{"formula": "tetragonal Al1 Hf1 Pd6", "sg": "P4/mmm, no. 123", "case": "zirconium replacing hafnium, on 1 of 4 sublattice sites", "xc": "r2SCAN", "near-Fermi-level density of states (DOS, window half-width ≈ 0.4 eV) [states/eV per atom]": 0.403}
{"formula": "orthorhombic Au1 K1 Se1", "sg": "Cmcm, no. 63", "case": "zinc replacing gold, on 1 of 8 sublattice sites", "xc": "PET-OMat-S (machine-learned potential)", "substitution energy [eV]": 0.56}
{"formula": "tetragonal In1 Mg2 Na1 Se4", "sg": "I-42m, no. 121", "case": "(100) surface, 6.2 Å thick film", "xc": "r2SCAN", "valence band maximum below the vacuum level [eV]": 5.62}
{"formula": "monoclinic Au3 In1 Pd1", "sg": "C2/c, no. 15", "xc": "HSE06", "near-Fermi-level density of states (DOS, window half-width ≈ 0.4 eV) [states/eV per atom]": 0.236}
{"formula": "cubic Cu1 Ga1 Hf1 Pd1", "sg": "F-43m, no. 216", "case": "molybdenum replacing hafnium, on 1 of 8 sublattice sites", "xc": "PBEsol", "substitution energy [eV]": 2.17}
{"formula": "LaZr8", "sg": "I4/mmm", "case": "(001) surface, 9.0 Å film", "xc": "PBEsol", "remark": "doubtful", "near-Fermi-level density of states (DOS, window half-width ≈ 0.2 eV) [states/eV per atom]": 1.741}
{"formula": "rhombohedral As1 Ca2 I1", "sg": "R-3m, no. 166", "case": "(11-20) surface, 8.7 Å thick film", "xc": "PBEsol", "conduction band minimum below the vacuum level [eV]": 2.49}
{"formula": "monoclinic Ge2 Si5", "sg": "C2/m, no. 12", "case": "(100) surface, 15.7 Å film with H-terminated surfaces", "xc": "HSE06", "conduction band minimum below the vacuum level [eV]": 3.53}
{"formula": "monoclinic distrontium diphosphate", "sg": "C2/m, no. 12", "case": "(110) surface, 17.0 Å thick film", "xc": "HSE06", "computed bandgap energy [eV]": 5.64}
{"formula": "tetragonal Si2 Ta2 V1", "sg": "P4/mbm, no. 127", "xc": "PBEsol", "lowest optical phonon frequency at Γ (imaginary shown as negative) [1/cm]": 80.55}
{"formula": "hexagonal In1 La3 Mn1 S7", "sg": "P63, no. 173", "xc": "PBEsol", "remark": "not the ground state", "shear sound speed (polycrystalline) [km/s]": 2.300, "θD^el [K]": 269.5}
{"formula": "trigonal Hf1 O1 Zr1", "sg": "P3m1, no. 156", "xc": "MACE-MPA-0 (machine-learned potential)", "modulus of rigidity (Hill average) [GPa]": 71.30, "Hill Young's modulus EH [GPa]": 188.6, "C11 [GPa]": 287.3, "C12 [GPa]": 135.1, "C13 [GPa]": 127.3, "C33 [GPa]": 249.1}